{"formula": "Sn2PdLa", "sg": "Cmcm, orthorhombic", "case": "(001) surface plane, slab thickness = 6.9 Å", "xc": "r²SCAN", "surface formation energy [J m⁻²]": 0.9}
{"formula": "Y2SrF8", "sg": "C2, monoclinic", "case": "(001) surface plane, slab thickness = 10.3 Å", "xc": "r²SCAN", "surface formation energy [J m⁻²]": 0.6}
{"formula": "ZnTi8", "sg": "I4/mmm, tetragonal", "case": "(001) surface plane, slab thickness = 7.8 Å", "xc": "GGA-PBEsol", "surface formation energy [J m⁻²]": 1.8}
{"formula": "NbSrO3", "sg": "R-3c, rhombohedral", "case": "(11-20) surface plane, slab thickness = 5.7 Å", "xc": "HSE", "remark": "doubtful: it includes the strain energy of another functional's geometry", "surface formation energy [J m⁻²]": 1.3}